First-principles data

Calculations on I on Cu's site in Cu (Fm-3m) with RPBE + defect scattering theory yield a specific residual resistivity (dilute limit) of 9.41 μΩ cm per at.%.
Calculations on a layer of adsorbed acetylacetonate ligands on the Al/Co-terminated CoAl(110) surface (1.6 nm² cell, acac: acetylacetonate) with r2SCAN+rVV10//rev-vdW-DF2 (remark: not checked against measurements; the surface itself rearranges; the energy of spin polarization is rev-vdW-DF2's; the slab's lower magnetic state isn't used) yield a mean energy of formation per adspecies at a surface density of 3.8 nm⁻², relative to CH4(g), H2O(g) and H2(g) of 4.81 eV.
Calculations on the reaction Cl* + H* → HCl(g) (recombinative desorption) at two bonded surface atoms (Si-Cl and Si-H) on otherwise H-saturated Si(110) (cell cross-section 1.25 nm² parallel to the surface) with r2SCAN+rVV10 yield a R(Cl-H) in the transition-state geometry, new bond of 1.32 Å, a transition-state interatomic distance of the Si–H bond broken in the reaction of 2.52 Å, a transition-state interatomic distance of the Si–Cl bond broken in the reaction of 2.64 Å and a lower bound on the imaginary frequency of the transition state of 71 cm-1.
With PBEsol ΔSCF on r2SCAN+rVV10 geometries, we obtain for a Cl atom (bonded to Ir of the surface) of reacted TaCl5 (split into Cl4Ta (on Ir and O) and Cl (on Ir)) on Ir(111) slab with a p(2×2) array of O adatoms in threefold fcc positions (¼ monolayer) (surface coverage 0.98 nm⁻²) (remark: its lab check passed, but had no case like this; other products may be lower) a Cl 2p3/2 core-level binding energy (CLBE, Fermi-level reference, aligned to one measured peak) of 196.97 eV.
With harmonic transition-state theory on optB88-vdW//rev-vdW-DF2, we obtain for the reaction SiCl3N(C(CH3)(NCH3))(CH3)* → SiCl2N(C(CH3)(NCH3))(CH3)* + Cl* on Co/Si-terminated CoSi(100) (remark: the same calculation in rev-vdW-DF2 missed its lab check on barriers; DFT didn't follow the whole path) a log10 of the reverse rate constant in s⁻¹ at 300 °C, per site at unit coverages of -4.2 and a reactive sticking coefficient at 300 °C (log10) of 0.0.
With harmonic transition-state theory on optB88-vdW//rev-vdW-DF2, we obtain for Mo–O bond scission of MoO* to Mo* + O* over Mo(110) (remark: the same calculation in rev-vdW-DF2 missed its lab check on barriers) a log10 of the forward rate constant in s⁻¹ at 200 °C of 10.7, a log10 of the forward rate constant in s⁻¹ at 300 °C of 11.0, a log10 of the forward rate constant in s⁻¹ at 400 °C of 11.2 and a log10 of the reverse rate constant in s⁻¹ at 300 °C, per site at unit coverages of 6.7.
Calculations on the reaction O-H* + MoO2Cl2 → O-MoO2Cl* + HCl at a full inhibitor layer of HCOOH (bound by HCOOH + OH* → CHO2* + H2O; 4.5 per nm²), less one molecule per cell, on amorphous Al2O3 with 7.2 OH per nm² (1.11 nm² cell, gas at 10 Pa) with transition-state theory on r2SCAN+rVV10 (remark: not checked against measurements; one patch of a glass that a learned potential made; the slab has a lower form; with estimated vibrations) yield an Arrhenius desorption energy E_des of the gaseous product, T = 400 °C of 0.36 eV, a log10 of the frequency factor for desorption of the gaseous product in s⁻¹ at 400 °C of 15.1 and a log10(k_des/s⁻¹) of the gaseous product at 400 °C of 12.4.
Calculations on cation-deficient wurtzite Al0.67Sc0.33N with 4.17% of cation sites vacant to compensate Hf on 12.5% of cation sites (cell and ions relaxed to zero stress, single Al24Sc16Hf6N48 SQS cell) with r2SCAN (remark: not checked against measurements) yield an a-axis lattice constant of 3.387 Å and a c-axis lattice constant of 4.814 Å.
With HSE06, we obtain for H at an interstitial site near the interface between (0001)-oriented 4H-SiC and its Al2O3 overlayer (5.2 Å into the 4H-SiC from interface 1, the Si face, (0001), of 4H-SiC against Al2O3, bonded to 1 C + 1 Si at charge +1, bonded to 4 Si at charge -1) (remark: one site in one model; a metastable level; this method missed its lab check) an optical charge-transition level from charge 0 to -1, relative to the 4H-SiC VBM of 1.72 eV, a reorganisation energy released in charge state -1 after vertical charge transition from 0 of 0.61 eV, an optical charge-transition level from charge -1 to 0, relative to the 4H-SiC VBM of 0.54 eV, a reorganisation energy released in charge state 0 after vertical charge transition from -1 of 0.57 eV and a ΔQ between the relaxed geometries of charge states 0 and -1 of 1.1 amu^½ Å.
With detailed balance with unit sticking on rev-vdW-DF2, we obtain for SiH3CH2CHCH2 on the Ni/Si-terminated NiSi(010) surface (b < a < c setting) (remark: this method missed its lab check on binding energies) a log10 of the desorption rate constant in s⁻¹ at 200 °C of -8.5, a log10 of the desorption rate constant in s⁻¹ at 300 °C of -3.5 and a log10 of the desorption rate constant in s⁻¹ at 400 °C of 0.0.
With r2SCAN, we obtain for Sn_Mg in rutile magnesium fluoride (P4_2/mnm, #136) a distance between Sn and its nearest neighbor F in the 0 charge state of 2.26 Å, an off-centre displacement of the Sn atom at charge 0 of 0.20 Å, a distance between Sn and its nearest neighbor F in the -1 charge state of 2.28 Å and an off-centre displacement of the Sn atom at charge -1 of 0.05 Å.
Calculations on a surface Co atom (bonded to H and 9 Co; level with the adsorbate-free surface's top heavy atom; one of 3 alike) beside reacted HBr (split into Br (on Co) and H (on Co)) on clean Co(0001) (surface coverage 1.19 nm⁻²) with r2SCAN ΔSCF on r2SCAN+rVV10 geometries (remark: other products may be lower; about the mean of a spin-split line) yield a Co 2p3/2 relative binding energy (substrate line set to zero) of -0.10 eV, an initial-state component of the Co 2p3/2 binding energy shift with respect to the substrate line of -0.12 eV and a ΔBE_final(Co 2p3/2) vs. substrate peak of 0.02 eV.